Calculations on Cl2 F1 Ge1 I2 Nb1 O1 (space group P1, No. 1) with r2SCAN+D4 yield a magnetic moment of 0.00 μB/atom.
Calculations on Ba1 N2 Zr1 (space group P4/nmm, No. 129) with r2SCAN yield a magnetic moment of 0.00 μB/atom.
With r2SCAN+rVV10, we obtain for Na1 S4 Sc3 (space group P6₃mc, No. 186) a magnetic moment of 0.00 μB/atom.
With r2SCAN, we obtain for LuBO3 (space group P-62c) a magnetic moment of 0.00 μB/atom.
Calculations on Ag1 Cu1 Li4 Sb2 (space group Pmma, No. 51) with r2SCAN+rVV10 yield a magnetic moment of 0.00 μB/atom.
With r2SCAN+rVV10, we obtain for Mg1 O3 Pd1 (space group P2₁/c, No. 14) a magnetic moment of 0.00 μB/atom.
Calculations on Bi1 O4 Sc1 (space group P2/c, No. 13) with r2SCAN+rVV10 yield a magnetic moment of 0.00 μB/atom.
Calculations on Be2 W1 (space group I4/mmm, No. 139) with r2SCAN yield a magnetic moment of 0.00 μB/atom.
Calculations on Cu1 Si1 Sr2 (space group R3m, No. 160) with r2SCAN+rVV10 yield a magnetic moment of 0.00 μB/atom.
With r2SCAN, we obtain for Ca1 Os6 Si4 (space group P6̄m2, No. 187) a magnetic moment of 0.00 μB/atom.
With r2SCAN+rVV10, we obtain for rock-salt scandium antimonide (space group Fm3̄m, No. 225) a magnetic moment of 0.00 μB/atom.
Calculations on Bi1 K1 Sn1 (space group R3m, No. 160) with r2SCAN yield a magnetic moment of 0.00 μB/atom.
Calculations on Ba1 O8 Ru2 (space group C2/m, No. 12) with r2SCAN (remark: the magnetic order is undecided) yield a magnetic moment of 0.18 μB/atom.
With r2SCAN, we obtain for hafnium dodecaboride (space group Fm3̄m, No. 225) a magnetic moment of 0.00 μB/atom.
Calculations on Al4 Fe3 Si1 (space group P4/mmm, No. 123) with PBEsol yield a magnetic moment of 0.00 μB/atom.
With r2SCAN, we obtain for Mo1 Si1 Tc2 (space group P4₂/mmc, No. 131) a magnetic moment of 0.00 μB/atom.
With r2SCAN, we obtain for B1 Ta3 W2 (space group Cmcm, No. 63) a magnetic moment of 0.00 μB/atom.
Calculations on C1 N4 Si2 (space group P2₁, No. 4) with r2SCAN+rVV10 yield a magnetic moment of 0.00 μB/atom.
With r2SCAN, we obtain for In2 N4 Sn1 Zn1 (space group Pmn2₁, No. 31) a magnetic moment of 0.00 μB/atom.
Calculations on Mn1 Ru1 Sn1 (space group F4̄3m, No. 216) with r2SCAN yield a magnetic moment of 0.00 μB/atom.
Calculations on Al3 Rh1 (space group Cmcm, No. 63) with r2SCAN yield a magnetic moment of 0.00 μB/atom.
With r2SCAN+U, we obtain for Nb2 O4 V1 (space group P1, No. 1) (remark: the magnetic order is undecided) a magnetic moment of 0.05 μB/atom.
With r2SCAN, we obtain for Ba4 Ga4 K1 Mg4 Na3 Se16 (space group C2, No. 5) a magnetic moment of 0.00 μB/atom.
Calculations on Cr1 S3 Y1 (space group Pnma, No. 62) with r2SCAN (remark: the magnetic order is undecided) yield a magnetic moment of 0.60 μB/atom.